Simulation summary

Calculations on CsAuBr3 in I4/mmm, No. 139 (constrained to the CsAuI3 lattice) with PBEsol (remark: doubtful) yield a first-shell ⟨d⟩ at the Br site of 2.453 Å.